r2SCAN run on β-magnesium molybdate finished: isochoric specific heat at 298 K = 0.593 J/(g K)
r2SCAN run on YScO2Se (P2_1/m) finished: isochoric specific heat at 298 K = 0.421 J/(g K)
r2SCAN run on β-lithium beryllium silicate finished: isochoric specific heat at 298 K = 1.06 J/(g K)
r²SCAN+rVV10 run on Se2F (P1) finished: isochoric specific heat at 298 K = 0.389 J/(g K)
r2SCAN run on Ag2CdSiSe2S2 (C2) finished: isochoric specific heat at 298 K = 0.317 J/(g K)
r2SCAN run on α-beryllium dihydride finished: isochoric specific heat at 298 K = 2.60 J/(g K)
r2SCAN run on Ag3GeF7 (Cm) finished: isochoric specific heat at 298 K = 0.446 J/(g K)
r²SCAN+rVV10 run on actinium tribromide (AcBr3) (P6_3/m) finished: isochoric specific heat at 298 K = 0.209 J/(g K)
r²SCAN+rVV10 run on K2CuVS4 (Fddd) finished: isochoric specific heat at 298 K = 0.561 J/(g K)
r2SCAN run on lithium metagermanate (Li2GeO3) (Cmc2_1) finished: isochoric specific heat at 298 K = 0.786 J/(g K)
r2SCAN run on orthorhombic caesium perchlorate finished: isochoric specific heat at 298 K = 0.443 J/(g K)
r2SCAN run on BaAu2O4 (I4_1/a) finished: isochoric specific heat at 298 K = 0.234 J/(g K)